one Pd atom on a perfect, vacancy-free 1H-WSe2 ML sheet (freestanding) by RPBE on r²SCAN+rVV10 geometries (remark: not checked against measurements) => barrier to pass through the sheet from where it lands 4.12 eV
gaseous Pt(OAc)2, name: bis(acetato)platinum by ωB97M-V//ωB97X-D3(BJ) (remark: not checked against measurements) => vertical ionization energy 9.00 eV, adiabatic ionization energy 8.80 eV, adiabatic electron affinity 1.43 eV
an isolated pair of neutral Ag atoms, lowest electronic state found, relative to the separate atoms by scalar-relativistic ωB97M-V (remark: not checked against measurements) => interaction energy (1.4 Å apart) 44.77 eV, interaction energy (1.5 Å apart) 28.74 eV, interaction energy (1.6 Å apart) 18.00 eV, interaction energy (1.8 Å apart) 6.225 eV, interaction energy (2 Å apart) 1.206 eV, interaction energy (2.2 Å apart) -0.833 eV
Mg-doped Σ9 (221)[1-10] symmetric tilt grain boundary in fcc Cu, Cu-site substitution, solute areal density 2.61 nm⁻² by PBEsol + Landauer transport (remark: the same calculation in r2SCAN missed its lab check on pure metals' clean boundaries; may not be converged) => specific resistance added to the clean boundary's -0.015 fΩ m², specific resistance 0.231 fΩ m², mean electron reflection probability 20.9 %, Landauer conductance per area 0.9027 ×10¹⁵ S/m²
Ge2Si≡Si• center near the interface of HfO2/SiO2 with Si0.75Ge0.25(001) coherently strained to Si, 0.6 Å into the Si0.75Ge0.25 from interface 4, the lower (001) face of Si0.75Ge0.25 against SiO2, total charge 0, reaction: Si-H + NH3 → Si-NH2 + H2 by RPBE (remark: one path at one site in one model; the bonds that change differ from those named; an end point may not be fully relaxed; more than one step, with one saddle converged; the path dips below its end; not checked against measurements) => reverse barrier 0.65 eV
YRh2B2C [#139], geometry optimized at the r²SCAN level by LAK => ballistic conductance per area (across the (001) plane) 0.499 ×10¹⁵ S/m², ballistic conductance per area (across the (100) plane) 0.554 ×10¹⁵ S/m², ballistic conductance per area (across the (110) plane) 0.576 ×10¹⁵ S/m², ballistic conductance per area (across the (101) plane) 0.544 ×10¹⁵ S/m², ballistic conductance per area (across the (111) plane) 0.567 ×10¹⁵ S/m²
α-cristobalite SiO2(101) with 4.9 single silanols per nm², C atom (bonded to 3 H and Al; C-Al 1.96 Å) of intact adsorbed AlMe3, coverage 0.61 per nm² by PBEsol ΔSCF on r²SCAN+rVV10 geometries (remark: not checked against measurements) => core-level C 1s binding-energy shift (relative to C bonded to 3 H and Al in gaseous AlMe3) -1.05 eV
gas-phase cleavage of the parent ion AsF3⁺ into the fragment ion AsF2⁺ and atomic F by ωB97M-V//ωB97X-D3(BJ) (remark: not checked against measurements) => dissociation energy at 0 K 1.66 eV
SiH2N(CH3)2* → N(CH3)2* + SiH2* on Si-terminated NbSi2(10-12) by RPBE//rev-vdW-DF2 (remark: the barrier may be too low, as DFT didn't follow the whole path) => activation barrier from the adsorbed reactant 0.53 eV
gas-phase reaction [Be(OiPr)2]2 → 2 Be(OiPr)2 by ωB97M(2)//PBE0-D3(BJ) (remark: not checked against measurements) => dissociation enthalpy at 298 K 243.3 kJ/mol
CHC adlayer on the Ni/Si-terminated NiSi(010) surface (b < a < c), cell cross-section 1.16 nm^2 by rev-vdW-DF2 (remark: not checked against measurements; the surface itself rearranges) => mean formation energy per adsorbate (1.7 per nm², against CH4(g) and H2(g)) 2.59 eV, mean formation energy per adsorbate (3.5 per nm², against CH4(g) and H2(g)) 2.61 eV, mean formation energy per adsorbate (4.3 per nm², against CH4(g) and H2(g)) 2.78 eV, mean formation energy per adsorbate (6.1 per nm², against CH4(g) and H2(g)) 3.04 eV, mean formation energy per adsorbate (6.9 per nm², against CH4(g) and H2(g)) 3.12 eV, mean formation energy per adsorbate (8.7 per nm², against CH4(g) and H2(g)) 3.40 eV
Al(CH3)3 adsorbed on Al-terminated RuAl(100) by detailed balance with unit sticking on rev-vdW-DF2 (remark: this method missed its lab check on binding energies) => log10 of the desorption rate constant in s⁻¹ (200 °C) 3.7, log10 of the desorption rate constant in s⁻¹ (300 °C) 6.3, log10 of the desorption rate constant in s⁻¹ (400 °C) 8.1
α-AlF3 [R-3c], Be on Al's site by DD-RSH-CAM (remark: a lower state may be missing; this method missed its lab check on levels) => emission width at 300 K (electron capture at charge 0) 1.04 eV
amorphous oxide with a metal composition of In:Ga:Zn = 10:1:1, O atom (bonded to 3 In and 1 Ga; 3.41 Å from the defect) at interstitial H (charge +1; as a hydroxyl; nearest metals In at 2.6 Å, In at 2.6 Å, Ga at 2.7 Å, In at 3.1 Å and Zn at 3.2 Å) by LAK on r²SCAN geometries (remark: such values missed their lab check; a learned potential made the glass) => quadrupole coupling C_Q of ¹⁷O 2.06 MHz
wurtzite AlN [P63mc], Au on Al's site, charge +1, 3 unpaired electrons, no free-carrier scattering, 1e20 defects/cm³ by HSE06 (partly with r²SCAN force constants) + T-matrix and Boltzmann transport (remark: the same calculation in r2SCAN missed its lab check on dopants that give free carriers; the defect's scattering is probably a little low; leaves out scattering by the defect's spin or reorientation; from a small supercell, whose images affect the defect strongly) => lattice thermal conductivity at 300 K (perpendicular to c) 111 W/(m K), lattice thermal conductivity at 300 K (along c) 120 W/(m K)
a-InGaZnO4 (low density, 5.53 g/cc), In atom (neighbours O at 2.01, 2.16, 2.17, 2.22 and 2.29 Å; nearest metal In at 3.25 Å; 4.72 Å from the defect) at an O vacancy holding one H (charge 0; as H on metal; the missing O was bonded to 2 In and 1 Ga; nearest metals Ga at 1.7 Å, In at 2.6 Å, Ga at 2.9 Å, Zn at 3.2 Å and Ga at 3.5 Å) by LAK on r²SCAN geometries (remark: a learned potential made the glass; it may ionize in a larger cell; this form is never the stable one in HSE06) => net s spin on the atom (in its PAW sphere) 0.005 electrons, net p spin on the atom (in its PAW sphere) 0.002 electrons, net d spin on the atom (in its PAW sphere) 0.000 electrons
dissociative electron attachment to gas-phase Ir(CO) giving Ir⁻ + CO by B2GP-PLYP-D3(BJ)//ωB97X-D3(BJ) (remark: not checked against measurements) => thermochemical threshold energy at 0 K 1.42 eV
solid W(NtBu)2(py)2Cl2, molecular crystal, space group Pna21, 4 formula units per primitive cell by rev-vdW-DF2 => density 1.715 g/cm³, shortest lattice constant 8.897 Å, middle lattice constant 14.827 Å, longest lattice constant 16.303 Å
[Fe(NH3)2(OH)(H2O)3]2+ (solvent: water), geometry: octahedral, multiplicity: 6 by B3LYP-D4/C-PCM with no outer waters => O-H bond length of the most positive H 0.972 Å, zero-point energy 427.0 kJ/mol, coordination number of Fe 6
CH3CHC(ads) on Ru(10-11) by rev-vdW-DF2 => shortest bond from adsorbate C to surface Ru 2.12 Å, longest C-C bond length within the adsorbate 1.51 Å, C-H bond length within the adsorbate 1.10 Å
dissociative electron capture by gaseous MoHCl3 to give MoHCl2⁻ and atomic chlorine by PBE0-D3(BJ)//ωB97X-D3(BJ) (remark: not checked against measurements) => thermochemical threshold energy at 0 K 1.48 eV
extra O atom on the surface of free-standing puckered monolayer SnS by r²SCAN+rVV10 (remark: not checked against measurements) => binding energy of the free neutral atom to the sheet (positive if bound) 3.98 eV
gas-phase ion-pair formation e⁻ + Ti(OEt)3 → Ti(OEt)2⁺ + OEt⁻ + e⁻ by PBE0-D3(BJ)//ωB97X-D3(BJ) (remark: not checked against measurements) => thermochemical threshold energy at 0 K 9.21 eV
a single W adatom on W(110) with Si in a quarter of its top layer by RPBE (remark: the same calculation in r2SCAN+rVV10 missed its lab check on metal adatoms; the added element's arrangement is assumed) => adsorption energy from the free atom (negative if bound) -6.069 eV
zircon-type ZrSiO4, oxygen divacancy, most stable geometry for each charge state by r2SCAN (remark: not checked against measurements) => lowest principal value of the elastic dipole (positive if it expands the crystal) (charge +4, Fermi level at the valence band top) 1.0 eV, middle principal value of the elastic dipole (positive if it expands the crystal) (charge +4, Fermi level at the valence band top) 6.4 eV, highest principal value of the elastic dipole (positive if it expands the crystal) (charge +4, Fermi level at the valence band top) 14.6 eV
AlN (wurtzite), B content 16.7% of cation sites, film orientation (0001), -3% biaxial strain, single quasi-random Al40B8N48 supercell, lowest unconstrained path located for switching 48 formula units by HSE06 on r²SCAN+rVV10 geometries => theoretical band gap (at the transition state) 5.17 eV
3R-MoS2 [#160], aluminum at an interstitial site by HSE06 (remark: a lower state may be missing; this method missed its lab check) => transition level above valence band (+2/+1) 0.51 eV, transition level below conduction band (+2/+1) 0.83 eV
InCl3 adsorbed on bare Ir(111), coverage 0.98 per nm², intact by r²SCAN+rVV10 (remark: this method missed its lab check; counts from the monomer, though the vapour can be largely dimers; at best metastable, as a reacted form is lower in r2SCAN+rVV10) => adsorption energy (negative if bound) -2.86 eV
Bi (01-12) surface [#166], A7 structure, 16.6 Å slab, relaxed in the 1×1 cell, cut between atomic planes 3.07 Å apart, for the Bi atom 0.13 Å below the outermost atom by r2SCAN (remark: may depend on the slab's thickness) => outward displacement from the bulk site -0.19 Å, lateral displacement from the bulk site 0.67 Å, Bader charge -0.02 e, shortest Bi-Bi distance 3.03 Å
a free-standing (111) film of 5 cation layers cut from rhombohedral (R3) HfO2, indexed on a 5.1 × 5.1 × 5.1 Å cell, in-plane lattice relaxed, with areas as cut, bare, faces named by its polarization as cut by r²SCAN+rVV10 (remark: not checked against measurements; the film left that phase as it relaxed, and what it became depends on the search) => mean bond length of O bound to 2 cations (at the polarization's positive face) 2.01 Å, mean Bader charge of O bound to 2 cations (at the polarization's positive face) -1.29 e, mean bond length of O bound to 3 cations (at the polarization's positive face) 2.15 Å, mean Bader charge of O bound to 3 cations (at the polarization's positive face) -1.34 e, mean bond length of O bound to 4 cations (at the polarization's positive face) 2.16 Å, mean Bader charge of O bound to 4 cations (at the polarization's positive face) -1.34 e
InP, indium–phosphorus divacancy, charge +1, spin 1/2, about Cs symmetry, nucleus: In with 4 P at 2.56 Å, 4.8 Å from the atom with the most spin by r²SCAN on HSE06 geometries => net spin on the atom (in its Voronoi cell) -0.002 electrons
boron–scandium neutral-atom pair in isolation, lowest state found, referenced to the free atoms by scalar-relativistic ωB97M-V (remark: not checked against measurements) => interaction energy (1.4 Å apart) 2.547 eV, interaction energy (1.5 Å apart) 1.251 eV, interaction energy (1.6 Å apart) 0.391 eV, interaction energy (1.8 Å apart) -0.979 eV